Calculated properties

crystal  space group  experiment  functional  result
Ni$_{4}$Co$_{3}$  I4/mmm  -  DFT-r2SCAN  ρ 9.24 g/cm³; E$_{compound}$ − E$_{competing}$ phases 19 meV atom⁻¹; crystal binding energy relative to isolated atoms 4.66 eV atom⁻¹; N(E$_{F}$) 0.88 per eV per atom
AgSeCN  R3m  -  DFT-r2SCAN  ρ 3.45 g/cm³; E$_{compound}$ − E$_{competing}$ phases 385 meV atom⁻¹; crystal binding energy relative to isolated atoms 4.12 eV atom⁻¹
GaCo$_{4}$Fe$_{3}$  P4/mmm  -  DFT-r2SCAN  ρ 8.56 g/cm³; E$_{compound}$ − E$_{competing}$ phases 0 meV atom⁻¹; crystal binding energy relative to isolated atoms 4.71 eV atom⁻¹; N(E$_{F}$) 0.17 per eV per atom
InZnIr  P4$_{2}$/mmc  -  DFT-r2SCAN  ρ 10.75 g/cm³; crystal binding energy relative to isolated atoms 3.96 eV atom⁻¹; N(E$_{F}$) 0.278 per eV per atom
Ni$_{2}$ZrCaAs$_{2}$  P$\bar{3}$m1  -  r²SCAN+rVV10  ρ 6.37 g/cm³; E$_{compound}$ − E$_{competing}$ phases -13 meV atom⁻¹; crystal binding energy relative to isolated atoms 5.00 eV atom⁻¹; N(E$_{F}$) 0.37 per eV per atom
orthorhombic cadmium diphosphide  -  density = 4.19 g/cm³ (α, single crystal, directly measured density)  DFT-r2SCAN  ρ 4.14 g/cm³; E$_{compound}$ − E$_{competing}$ phases -45 meV atom⁻¹; crystal binding energy relative to isolated atoms 2.82 eV atom⁻¹
Ga$_{5}$Ru$_{6}$W  Cmmm  -  DFT-r2SCAN  ρ 11.51 g/cm³; E$_{compound}$ − E$_{competing}$ phases -26 meV atom⁻¹; crystal binding energy relative to isolated atoms 5.36 eV atom⁻¹; N(E$_{F}$) 0.46 per eV per atom
Al$_{4}$Cu$_{3}$Co  Im$\bar{3}$m  -  DFT-r2SCAN  ρ 6.00 g/cm³; E$_{compound}$ − E$_{competing}$ phases 37 meV atom⁻¹; crystal binding energy relative to isolated atoms 4.13 eV atom⁻¹; N(E$_{F}$) 0.27 per eV per atom
gamma-CuTi  -  CuTi (amorphous): density = 6.25 g/cm³  r²SCAN+rVV10  ρ 6.62 g/cm³; E$_{compound}$ − E$_{competing}$ phases -10 meV atom⁻¹; crystal binding energy relative to isolated atoms 4.67 eV atom⁻¹; N(E$_{F}$) 0.58 per eV per atom
InPdBa  Pbcm  -  DFT-r2SCAN  ρ 7.12 g/cm³; E$_{compound}$ − E$_{competing}$ phases 37 meV atom⁻¹; crystal binding energy relative to isolated atoms 3.50 eV atom⁻¹; N(E$_{F}$) 0.52 per eV per atom
InBa$_{2}$O$_{3}$F  P4/nmm  -  r²SCAN+rVV10  ρ 6.32 g/cm³; E$_{compound}$ − E$_{competing}$ phases -24 meV atom⁻¹; crystal binding energy relative to isolated atoms 5.24 eV atom⁻¹
CuMo17N36  R3m  -  DFT-r2SCAN  ρ 7.14 g/cm³; E$_{compound}$ − E$_{competing}$ phases 130 meV atom⁻¹; crystal binding energy relative to isolated atoms 5.32 eV atom⁻¹; N(E$_{F}$) 0.12 per eV per atom